First-principles data

Q: What does SevenNet-l3i5 (machine-learned potential) give for PtCo4Al7 in Pmmm?
A: The bulk modulus K is 140 GPa.

Task: estimate the GGA-PBEsol result for Ga3AsSb2 in I-4m2 (-2.4% uniaxial strain along [001]).
Answer: strain energy Es 2.824 meV/atom and σ (uniaxial, tension positive) -1.355 GPa

Q: What does rev-vdW-DF2 give for Sn3Pb3C4Ge2 in P3m1 (at 1.5 GPa)?
A: The unit-cell edge length a is 3.869 Å, the lattice parameter c is 19.68 Å, the D_calc is 7.622 g/cm3, the mean nearest-neighbour (NN) spacing is 2.296 Å, the shortest Ge–neighbor distance in the first coordination shell is 2.554 Å and the first-shell Ge bond distance (max.) is 2.766 Å.

Task: estimate the GGA-PBEsol result for GeCdZn2O4 in Pm, no. 6.
Answer: V/N 12.9 A^3/atom

Q: What does GGA-PBE give for DyPtBi in F-43m (-2.25% biaxial strain in the (001) plane)?
A: The V/N is 25.4 A^3/atom.

Q: What does GGA-PBE give for CdHgAsCl in P3m1 (at 0.5 GPa)?
A: The V/N is 31.0 A^3/atom.

Task: estimate the Stillinger-Weber (force field) result for Hg4Zn4S3Te5 in P3m1, no. 156 (+1.2% uniaxial strain along [1-100]).
Answer: V/N 27.2 A^3/atom

Q: What does GGA-PBEsol give for SrBaNb2O6 in P4/mmm, no. 123?
A: The E_form is -2.94 eV/atom.